DFT results

| Formula | Symmetry | Case | Method | Remark | Result |
|---|---|---|---|---|---|
| AlN | - | Sb-on-N substitution (Sb(N)), charge +1, spin 1/2, about C3v symmetry, nucleus: N with 4 Al at 1.87 to 1.92 Å, 3.29 Å from the atom with the most spin, mean of 3 alike | HSE06 | - | p-orbital spin population in the atom's PAW sphere 0.026 electrons |
| the reaction Al(CH3)3F* + ZrF3* → Al(CH3)2F* + Zr(CH3)F3* on Al-terminated D023-ZrAl3(110) | - | - | optB88-vdW//rev-vdW-DF2 | the same calculation in rev-vdW-DF2 missed its lab check; the saddle is only one stage's, and another may be higher; DFT didn't follow the whole path | transition-state energy relative to the separately adsorbed reactants 0.35 eV |
| amorphous oxide with a metal composition of In:Ga:Zn = 2:1:3 | - | H atom (neighbours Zn at 1.63 Å (which has 3 O), Zn at 1.66 Å (4 O); nearest O at 2.44 and 2.51 Å) at interstitial H (charge -1; as H on metal; nearest metals Zn at 1.6 Å, Zn at 1.7 Å, Zn at 2.8 Å, Zn at 2.8 Å and Ga at 3.0 Å) | HSE06 on r²SCAN geometries | such values missed their lab check, which had only other elements; a learned potential made the glass; usually not the lowest form at this charge | ²H quadrupole coupling C_Q (eQV_zz/h) 0.064 MHz; ηQ 0.49 |
| gas-phase ion-pair formation e⁻ + PtCl2(PMe3) → PtCl(PMe3)⁺ + Cl⁻ + e⁻ | - | - | ωB97M-V//ωB97X-D3(BJ) | not checked against measurements | thermochemical reaction threshold ΔE(0 K) 7.38 eV |
| 4H-SiC | P63mc | Ir on Si's site, 4H polytype, charge 0, spin 1/2, on the hexagonal site of Si, about Cs symmetry, nucleus: Si with 4 C at 1.88 to 1.90 Å, 3.1 Å from the atom with the most spin, mean of 2 alike | HSE06 | the isotropic part lacks core polarization | isotropic part of the ²⁹Si hyperfine tensor -12.1 MHz; anisotropic ²⁹Si hyperfine constant b (A∥ = a + 2b) -0.78 MHz |
| Si(111):H (1 H per top Si) | - | etch step (*Si)2SiBr2 → the surface without it + SiBr2(g) (SiBr2 leaving; once the site has reacted with 1 HBr), cell area 1.15 nm² | r²SCAN+rVV10 | the saddle may be that of another motion | Si-Si distance at the transition state (a bond that the reaction breaks, shorter of two) 3.98 Å; Si-Si distance at the transition state (a bond that the reaction breaks, longer of two) 4.83 Å |
| aqueous conversion of [WOCl(OH)4]²⁻ (octahedral, doublet) to [WO2Cl(OH)2]²⁻ (trigonal bipyramidal, doublet) | - | mass-balanced with liquid-phase water | LC-ωPBE-D3(BJ)/SMD//B3LYP-D4 with no outer waters | not checked against measurements | standard Gibbs free energy change at 25 °C 16.8 kJ mol⁻¹ |
| clean InAs(001)-β2(2×4) | - | reaction H2O(g) → OH* + H* (dissociative adsorption) at the two atoms of one dimer (bare As and bare As), at a top dimer, A_cell = 2.96 nm² | r²SCAN+rVV10 | - | R(O-As) in the transition-state geometry, new bond 2.05 Å; R(H-As) in the transition-state geometry, new bond 1.60 Å; R(O-H) in the transition-state geometry, bond broken 1.58 Å; minimum possible magnitude of the imaginary frequency at the saddle point 928 cm^-1 |